compound, space group, system, functional, result
ScAu, Cmcm, 197Au Mössbauer spectrum, DFT-r2SCAN, Au Mössbauer ΔEQ 2.79 mm/s; main component Vzz of the EFG tensor at Au 26.3 ×10²¹ V/m²; ηQ(Au) 0.08
Ca2LaAu6, No. 191, 197Au Mössbauer spectrum, DFT-r2SCAN, Au Mössbauer ΔEQ 3.03 mm/s; main component Vzz of the EFG tensor at Au 28.6 ×10²¹ V/m²; ηQ(Au) 0.03
Y3Au2Zn3, No. 63, 197Au Mössbauer spectrum, DFT-r2SCAN, Au Mössbauer ΔEQ 2.82 mm/s; main component Vzz of the EFG tensor at Au 25.6 ×10²¹ V/m²; ηQ(Au) 0.49
AuSn6Se3S2, No. 12, 197Au Mössbauer spectrum, r2SCAN+rVV10, Au Mössbauer ΔEQ 0.35 mm/s; main component Vzz of the EFG tensor at Au 3.30 ×10²¹ V/m²; ηQ(Au) 0.14
MgIrGa3, No. 11, 193Ir Mössbauer spectrum, DFT-r2SCAN, Ir Mössbauer ΔEQ 3.62 mm/s; main component Vzz of the EFG tensor at Ir 22.5 ×10²¹ V/m²; ηQ(Ir) 0.50
Hf4AuC2Sb, No. 187, 197Au Mössbauer spectrum, DFT-r2SCAN, Au Mössbauer ΔEQ -4.82 mm/s; main component Vzz of the EFG tensor at Au -45.4 ×10²¹ V/m²; ηQ(Au) 0.00
BaAu2GeSe2S2, No. 5, 197Au Mössbauer spectrum, r2SCAN+rVV10, Au Mössbauer ΔEQ -4.51 mm/s; main component Vzz of the EFG tensor at Au -42.5 ×10²¹ V/m²; ηQ(Au) 0.06
Ba2AuSi3, Fddd, 197Au Mössbauer spectrum, DFT-r2SCAN, Au Mössbauer ΔEQ 5.19 mm/s; main component Vzz of the EFG tensor at Au 49.0 ×10²¹ V/m²; ηQ(Au) 0.03
SrIrSn2, No. 11, 193Ir Mössbauer spectrum, DFT-r2SCAN, Ir Mössbauer ΔEQ 0.71 mm/s; main component Vzz of the EFG tensor at Ir 4.13 ×10²¹ V/m²; ηQ(Ir) 0.85
Ti5Rh4Ir, P4/mmm, 193Ir Mössbauer spectrum, DFT-r2SCAN, Ir Mössbauer ΔEQ -0.26 mm/s; main component Vzz of the EFG tensor at Ir -1.68 ×10²¹ V/m²; ηQ(Ir) 0.00
AgAu2Sn2, Immm, 197Au Mössbauer spectrum, DFT-r2SCAN, Au Mössbauer ΔEQ 0.63 mm/s; main component Vzz of the EFG tensor at Au 5.83 ×10²¹ V/m²; ηQ(Au) 0.25
BaAu2In, Pnma, 197Au Mössbauer spectrum, DFT-r2SCAN, Au Mössbauer ΔEQ 3.45 mm/s; main component Vzz of the EFG tensor at Au 28.4 ×10²¹ V/m²; ηQ(Au) 0.97
BaAuSbTe3, No. 11, 197Au Mössbauer spectrum, r2SCAN+rVV10, Au Mössbauer ΔEQ 0.67 mm/s; main component Vzz of the EFG tensor at Au 5.59 ×10²¹ V/m²; ηQ(Au) 0.93
VIr2Al8, No. 71, 193Ir Mössbauer spectrum, DFT-r2SCAN, Ir Mössbauer ΔEQ -2.84 mm/s; main component Vzz of the EFG tensor at Ir -18.0 ×10²¹ V/m²; ηQ(Ir) 0.37
NaSrIrCl6, No. 163, 193Ir Mössbauer spectrum, r2SCAN+rVV10, Ir Mössbauer ΔEQ -0.07 mm/s; main component Vzz of the EFG tensor at Ir -0.44 ×10²¹ V/m²; ηQ(Ir) 0.00
Pt6AuZn5, No. 71, 197Au Mössbauer spectrum, DFT-r2SCAN, Au Mössbauer ΔEQ -0.86 mm/s; main component Vzz of the EFG tensor at Au -8.05 ×10²¹ V/m²; ηQ(Au) 0.12